Computed values

formula  system  functional  remark  result
SiOCH, modeled as methylated amorphous SiO2 with 2.8 Si-CH3 and 1.4 OH per nm²  reaction iPrOH → OiPr* + H* (by O-H scission, opening one of the surface's Si-O bonds; iPrOH = isopropanol), 10 Pa gas pressure, 1.45 nm² cell  transition-state theory on optB88-vdW//r2SCAN+rVV10  r2SCAN+rVV10 missed its lab check on sticking probabilities; one patch of a glass that a learned potential made; the product can fall back, so it assumes a further step that takes 1 s; the slab may have a lower form; with estimated vibrations  base-10 logarithm of the per-site net rate in s⁻¹ at 150 °C, assuming no competing reactions -11.5; base-10 logarithm of the per-site net rate in s⁻¹ at 250 °C, assuming no competing reactions -12.0; base-10 logarithm of the per-site net rate in s⁻¹ at 350 °C, assuming no competing reactions -12.4; base-10 logarithm of the per-site net rate in s⁻¹ at 450 °C, assuming no competing reactions -12.7
OH- and NH-terminated β-Si3N4(0001) (6.0 OH/nm², 6.0 NH/nm²)  reaction aniline → NHPh* + H* (by N-H scission, opening one of the surface's Si-N bonds), 10 Pa gas pressure, 1.50 nm² cell  transition-state theory on ωB97M-V//r2SCAN+rVV10  r2SCAN+rVV10 missed its lab check on sticking probabilities; the product can fall back, so it assumes a further step that takes 1 s; the slab has a lower form; with estimated vibrations  base-10 logarithm of the per-site net rate in s⁻¹ at 150 °C, assuming no competing reactions -26.2; base-10 logarithm of the per-site net rate in s⁻¹ at 250 °C, assuming no competing reactions -23.6; base-10 logarithm of the per-site net rate in s⁻¹ at 350 °C, assuming no competing reactions -22.1; base-10 logarithm of the per-site net rate in s⁻¹ at 450 °C, assuming no competing reactions -21.0
clean (0001) surface of ruthenium  reaction SiH2(NEt2)2 → SiH(NEt2)2* + H* (SiH2(NEt2)2 = bis(diethylamino)silane) at a full inhibitor layer of aniline (bound by aniline → C6H6N* + ½ H2; 1.9 per nm²), less one molecule per cell,, 10 Pa gas pressure, 1.57 nm² cell  transition-state theory on r2SCAN+rVV10  not checked against measurements; from a constrained structure, not a true saddle; with estimated vibrations  base-10 logarithm of the per-site net rate in s⁻¹ at 150 °C, assuming no competing reactions 4.3; base-10 logarithm of the per-site net rate in s⁻¹ at 250 °C, assuming no competing reactions 4.2; base-10 logarithm of the per-site net rate in s⁻¹ at 350 °C, assuming no competing reactions 4.2
amorphous Al2O3 surface with an OH density of 7.2 nm⁻²  reaction O-H* + AlMe3 → O-AlMe2* + CH4 (AlMe3 = trimethylaluminium) at a full inhibitor layer of acetic acid (bound by AcOH + OH* → C2H3O2* + H2O; 5.4 per nm²), less one molecule per cell,, 10 Pa gas pressure, 1.11 nm² cell  transition-state theory on ωB97M-V//r2SCAN+rVV10  not checked against measurements; an unconfirmed saddle; one patch of a glass that a learned potential made; the reference layer relaxed to a lower form; the slab has a lower form; with estimated vibrations  base-10 logarithm of the per-site net rate in s⁻¹ at 150 °C, assuming no competing reactions -2.2; base-10 logarithm of the per-site net rate in s⁻¹ at 250 °C, assuming no competing reactions 0.2; base-10 logarithm of the per-site net rate in s⁻¹ at 350 °C, assuming no competing reactions -0.1
clean (110) surface of tungsten  reaction HfCl4 → HfCl3* + Cl* at a full inhibitor layer of ethanol (bound by EtOH → C2H5O* + ½ H2; 6.7 per nm²), 10 Pa gas pressure, 1.48 nm² cell  transition-state theory on rev-vdW-DF2//r2SCAN+rVV10  not checked against measurements; a product has no bond to the surface, and might desorb; from a constrained structure, not a true saddle; includes a rearrangement of the surface; the inhibitors move aside, over an unknown barrier; the top may be a constrained point on the way into the layer; with estimated vibrations  base-10 logarithm of the per-site net rate in s⁻¹ at 150 °C, assuming no competing reactions -13.0; base-10 logarithm of the per-site net rate in s⁻¹ at 250 °C, assuming no competing reactions -10.6; base-10 logarithm of the per-site net rate in s⁻¹ at 350 °C, assuming no competing reactions -8.9
amorphous HfO2 surface with an OH density of 6.7 nm⁻²  reaction [C6H5N]H* + HfCp(NMe2)3 → [C6H5N]Hf(C5H5)(NMe2)2* + HNMe2 (HfCp(NMe2)3 = (cyclopentadienyl)tris(dimethylamido)hafnium) at a full inhibitor layer of aniline (bound by aniline + OH* → C6H6N* + H2O; 4.2 per nm²), less one molecule per cell,, 10 Pa gas pressure, 1.19 nm² cell  transition-state theory on ωB97M-V//r2SCAN+rVV10  not checked against measurements; an unconfirmed saddle; one patch of a glass that a learned potential made; the separated products may be too high; with estimated vibrations  base-10 logarithm of the per-site net rate in s⁻¹ at 150 °C, assuming no competing reactions -14.7; base-10 logarithm of the per-site net rate in s⁻¹ at 250 °C, assuming no competing reactions -12.9; base-10 logarithm of the per-site net rate in s⁻¹ at 350 °C, assuming no competing reactions -11.6